Simulation summary

When rhenium replacing tungsten (Re_W) in AlO4W in Cmmm (1 in 4) is calculated with HSE06, the net spin magnetic moment per cell is 1 μB. When a neutral tellurium-site vacancy (V_Te) (4-fold site) in CdRbTbTe3 in Cmcm (36-atom cell) is calculated with HSE06 (remark: not the ground state), the net spin magnetic moment per cell is 36 μB and the largest local magnetic moment (spin contribution) is 5.926 μB. When iron replacing zinc (Fe_Zn) (6-fold site) in Hf3NZn3 in Fd-3m (1 in 12) is calculated with HSE06, the net spin magnetic moment per cell is 1.344 μB and the largest local magnetic moment (spin contribution) is 3.083 μB. When a neutral P vacancy in Al3PAs2 in C2 (48-atom cell) is calculated with PBEsol (remark: doubtful: the moment doesn't fit the electron count, so bands are partly filled on this k-mesh), the net spin magnetic moment per cell is 0.750 μB and the largest local magnetic moment (spin contribution) is 0.052 μB. We ran r2SCAN on scandium replacing barium (Sc_Ba) in 2H-BaNiO3 (1 in 6) and found that its net spin magnetic moment per cell is 1 μB and its largest local magnetic moment (spin contribution) is 0.836 μB. When germanium replacing arsenic (Ge_As) (6-fold site) in As2BaO6 in C2/c (1 in 8) is calculated with PBEsol (remark: doubtful), the net spin magnetic moment per cell is 0.327 μB and the largest local magnetic moment (spin contribution) is 0.028 μB. When As substituting for Se in LiHSe in Cc (1 in 24) is calculated with r2SCAN+rVV10, the net spin magnetic moment per cell is 1 μB. When bismuth replacing selenium (Bi_Se) (site 1 of 2) in S2Se in P1 (1 in 12) is calculated with mBEEF, the net spin magnetic moment per cell is 0.999 μB and the largest local magnetic moment (spin contribution) is 0.366 μB. We ran LDA on iridium replacing titanium (Ir_Ti) in orthorhombic BaO3Ti (25% Ir) and found that its net spin magnetic moment per cell is 1 μB and its largest local magnetic moment (spin contribution) is 0.539 μB. We ran r2SCAN+D4 on phosphorus replacing oxygen (P_O) in rock-salt OZn in Fm-3m (1 in 27) and found that its net spin magnetic moment per cell is 1 μB and its largest local magnetic moment (spin contribution) is 0.255 μB. We ran SOGGA on bismuth replacing silicon (Bi_Si) in GaLiO6Si2 clinopyroxene in C2/c (1 in 8) and found that its net spin magnetic moment per cell is 1 μB and its largest local magnetic moment (spin contribution) is 0.214 μB. When a neutral iron self-interstitial (Fe_i) in Cl6FeFr2Na in Fm-3m (30-atom cell) is calculated with PBEsol (remark: doubtful: the cell isn't fully relaxed), the net spin magnetic moment per cell is 17 μB and the largest local magnetic moment (spin contribution) is 3.746 μB. We ran r2SCAN+D3(BJ) on a neutral H interstitial in SrMoGeO5 in C2/c (32-atom cell) and found that its net spin magnetic moment per cell is 9 μB and its largest local magnetic moment (spin contribution) is 1.554 μB. When indium replacing mercury (In_Hg) in CsHgNaS2 in Cmme (1 in 6) is calculated with LDA, the net spin magnetic moment per cell is 0.921 μB and the largest local magnetic moment (spin contribution) is 0.319 μB. We ran r2SCAN+rVV10 on a neutral thallium-site vacancy (V_Tl) in BrF2GeTl in P-1 (30-atom cell) and found that its net spin magnetic moment per cell is 1 μB and its largest local magnetic moment (spin contribution) is 0.186 μB. We ran PBEsol on manganese replacing silicon (Mn_Si) in chalcopyrite As2CdSi (10% Mn) and found that its net spin magnetic moment per cell is 3 μB and its largest local magnetic moment (spin contribution) is 2.999 μB. We ran r2SCAN on Ag substituting for Zr in ZrO2 in P42/nmc (1 in 8) and found that its net spin magnetic moment per cell is 1 μB and its largest local magnetic moment (spin contribution) is 0.282 μB. We ran PBEsol on nitrogen replacing oxygen (N_O) in FeK3O2 in P4_12_12 (1 in 8) and found that its net spin magnetic moment per cell is 11.08 μB and its largest local magnetic moment (spin contribution) is 2.509 μB. We ran vdW-DF2 on a neutral P vacancy in Fr2AsP2 in Fmmm (30-atom cell) and found that its net spin magnetic moment per cell is 1.01 μB and its largest local magnetic moment (spin contribution) is 0.184 μB. We ran PBEsol on silver replacing strontium (Ag_Sr) in O3SrZr in Pnma (1 in 8) and found that its net spin magnetic moment per cell is 1 μB and its largest local magnetic moment (spin contribution) is 0.318 μB. When Ta substituting for Sn in Ag2ZnSnS4 in I-42m (1 in 4) is calculated with SCAN (remark: doubtful: the moment doesn't fit the electron count, so bands are partly filled on this k-mesh), the net spin magnetic moment per cell is 0.777 μB and the largest local magnetic moment (spin contribution) is 0.488 μB. When a neutral H interstitial in Al4N3P in Cmc21 (48-atom cell) is calculated with r2SCAN+D4, the net spin magnetic moment per cell is 1 μB and the largest local magnetic moment (spin contribution) is 0.196 μB. When iron replacing indium (Fe_In) in 3R-CuInO2 (1 in 7) is calculated with r2SCAN, the net spin magnetic moment per cell is 4.999 μB and the largest local magnetic moment (spin contribution) is 4.101 μB. When Cd substituting for Al (site 2 of 4) in ScIn3Al4N8 in P3m1 (25% Cd) is calculated with SCAN, the net spin magnetic moment per cell is 0.916 μB and the largest local magnetic moment (spin contribution) is 0.628 μB. We ran r2SCAN+rVV10 on nickel replacing palladium (Ni_Pd) in L12 Pd3Sn in Pm-3m (1 in 24) and found that its net spin magnetic moment per cell is 0.074 μB and its largest local magnetic moment (spin contribution) is 0.091 μB. We ran optB88-vdW on a neutral zinc-site vacancy (V_Zn) (site 2 of 3) in MgO7Zn6 in Imm2 (28-atom cell) and found that its net spin magnetic moment per cell is 1.903 μB and its largest local magnetic moment (spin contribution) is 0.361 μB. When Te substituting for Cl in FrCdCl3 in P63/mmc (1 in 18) is calculated with mBJ, the net spin magnetic moment per cell is 1 μB and the largest local magnetic moment (spin contribution) is 0.511 μB. We ran PBEsol on a neutral antimony-site vacancy (V_Sb) (site 1 of 2) in ordered Ga0.5Al0.5Sb in C222 (24-atom cell) (remark: doubtful: the moment doesn't fit the electron count, so bands are partly filled on this k-mesh) and found that its net spin magnetic moment per cell is 0.770 μB and its largest local magnetic moment (spin contribution) is 0.077 μB. We ran rVV10 on tellurium replacing bromine (Te_Br) (site 1 of 2) in Br6ReTl2 in C2/m (1 in 24) (remark: not the ground state; doubtful: the cell isn't fully relaxed) and found that its net spin magnetic moment per cell is 10.71 μB and its largest local magnetic moment (spin contribution) is 2.016 μB. When neutral silver on the lithium site (Ag_Li) in AgLiO4Sr2 in P4/mmm (32-atom cell) is calculated with PBEsol (remark: doubtful), the net spin magnetic moment per cell is 0.222 μB and the largest local magnetic moment (spin contribution) is 0.065 μB. We ran r2SCAN+D3(BJ) on gallium replacing tin (Ga_Sn) in ordered CdSn0.5Si0.5O3 in R3 (1 in 4) and found that its net spin magnetic moment per cell is 1 μB and its largest local magnetic moment (spin contribution) is 0.109 μB. When silicon replacing arsenic (Si_As) in AsGa4NP2 in Pmm2 (1 in 4) is calculated with OFR2 (remark: doubtful), the net spin magnetic moment per cell is 0.259 μB and the largest local magnetic moment (spin contribution) is 0.029 μB.